{"formula": "Mo₃ReS₅Se₃", "sg": "P3m1", "case": "(0001) biaxial strain, ε = -1.6%", "xc": "PBE+D3(BJ)", "mean in-plane stress σ∥ (positive = tensile) [GPa]": -3.120}
{"formula": "zinc metasilicate", "sg": "Ibam", "case": "(001) biaxial strain, ε = -1.5%", "xc": "MACE-MPA-0+D3(BJ) (machine-learned potential)", "remark": "doubtful: it relaxed to a cell whose proportions differ from the given one's by over 8%", "mean in-plane stress σ∥ (positive = tensile) [GPa]": -1.688}
{"formula": "SrHfSb₂Te₂", "sg": "P4mm", "case": "(100) biaxial strain, ε = -2.25%", "xc": "PBE", "mean in-plane stress σ∥ (positive = tensile) [GPa]": -1.842}
{"formula": "CoCuSn₂", "sg": "P3̄m1", "case": "(112̄0) biaxial strain, ε = -1.6%", "xc": "PBEsol", "remark": "doubtful", "mean in-plane stress σ∥ (positive = tensile) [GPa]": -2.872}